Computed values

Within r2SCAN+U, CaMn2SnO6 [R3] is found to have a shear elastic modulus of 67.0 GPa, a modulus of elasticity in tension of 175 GPa, a Poisson's ratio ν of 0.30, a ρ of 5.21 g/cm³, a bulk modulus of 142 GPa and a universal elastic anisotropy index of 0.36.

C4H7N8NaO3 [P-1] was studied in r2SCAN+rVV10 shifted to the HSE06 gap, where its E_onset (direct absorption, α = 1/μm) equals 4.73 eV, its calculated offset of the absorption onset above the band gap equals 0.11 eV, its E_onset (direct absorption, α = 10/μm) equals 4.73 eV, its linear absorption coefficient (direct transitions, 589 nm) equals 0.00 per μm and its ideal PCE at 0.5 μm absorber thickness (direct transitions only) equals 0.0 %.

Within hybrid DFT (HSE06), Ca2MnTiO6 [I4/m] is found to have a calculated minimum direct band gap of 2.94 eV.

Ag3UBr2Cl6 [C2/m] was studied in r2SCAN+U, where its b-axis electron effective mass equals 6.8 m_0 and its electron mass parallel to the c-axis equals 40 m_0.

Within DFT (r2SCAN), Sr2Cu3In [Fmmm] is found to have a V/N of 24.9 Å³ per atom.

Within r2SCAN+rVV10, PbSnTe2 [P4/mmm] is found to have a B0 of 46 GPa.

Ti6ZnSe2 [P-62m] was studied in DFT (r2SCAN), where its Fermi-level density of states equals 0.39 per eV per atom.

Within DFT (r2SCAN), Sr2IrCu3Ga4 [P-4m2] is found to have an interband ε2 at 0.5 eV of 78, an interband ε2 at 0.75 eV of 56, an interband ε2 at 1 eV of 39, an interband ε2 at 1.25 eV of 31, an interband ε2 at 1.5 eV of 24 and an interband ε2 at 2 eV of 12.

Within DFT (r2SCAN), ScNbFe2 [P4/mmm] is found to have an interband ε2 at 3 eV of 24 and an interband ε2 at 5 eV of 13.

SrC2O4·H2O [P-1] was studied in DFT (r2SCAN), where its elastic modulus c45 equals 6.7 GPa, its elastic modulus c46 equals 0.9 GPa and its elastic modulus c56 equals 4.5 GPa.

Within r2SCAN+rVV10, Fr2H2Se [C2/c] is found to have an occupation n_1s per H atom of 1.0, an occupied H 1s band center relative to the valence band maximum of -7.77 eV, an occupation n_4p per Se atom of 5.4 and an occupied Se 4p band center relative to the valence band maximum of -0.37 eV.

Within DFT (r2SCAN), Mn13Fe2 [P-1] is found to have an elastic modulus c45 of -15.3 GPa, an elastic modulus c46 of -3.6 GPa and an elastic modulus c56 of 4.6 GPa.

CuCd2GaS4 [Cm] was studied in DFT (r2SCAN), where its B0 equals 64 GPa.

Within DFT (r2SCAN), Y2FeB10 [Pbam] is found to have a V/N of 9.8 Å³ per atom.

La2NiIr4Si3 [P-4m2] was studied in DFT (r2SCAN), where its V/N equals 17.5 Å³ per atom.

Within DFT (r2SCAN), Ba3P3O10Br [P212121] is found to have a me* along a of 0.48 m_0, an electron mass parallel to the c-axis of 0.49 m_0 and a b-axis electron effective mass of 0.53 m_0.